In-Ga-Zn oxide (amorphous, 4:1:1 metal atomic ratio), O atom (neighbours Ga at 1.86 Å (which has 4 O), Zn at 2.12 Å (4 O), In at 2.16 Å (5 O), Zn at 2.18 Å (4 O); 2.54 Å from the defect) at an O vacancy (charge +2; the missing O was bonded to 1 In, 1 Ga and 2 Zn; nearest metals In at 2.3 Å, Zn at 2.4 Å, Zn at 2.5 Å, Ga at 3.1 Å and Zn at 3.2 Å) by HSE06 ΔSCF on r2SCAN geometries (remark: not checked against measurements; a learned potential made the glass; includes a lasting rearrangement of the glass; without the cell's charged background, about 0.2 eV higher per unit of positive charge) => oxygen 1s core-level binding energy minus its mean value in the film without defects 0.86 eV
Mo/N-terminated β-Mo₂N(001) covered with atomic fluorine, cell cross-section 1.08 nm^2 by r2SCAN+rVV10//rev-vdW-DF2 (remark: not checked against measurements; the surface itself rearranges; may be far too high, as forms that rebuild the surface were set aside) => ΔE_f per adsorbate at 22.2 nm^-2 vs. F₂(g), mean -2.76 eV
H_i defect in amorphous Ga-Zn oxide, cation ratio Ga:Zn = 5:1, 174-atom cell, configuration 3 by DFT-HSE06 (remark: a learned potential made the glass; the activation energy is too high, to judge by measurements) => long-range E_m from the lowest-energy site in the +1 charge state 1.52 eV
Al in Fm-3m, interstitial O at the intrinsic stacking fault on (111), relative to its lowest site in the bulk by RPBE on rescaled r2SCAN geometries (VASP) (remark: not checked against measurements) => site energy ΔE for 4-fold Al coordination, 2.9 Å from the central plane of the planar defect 0.010 eV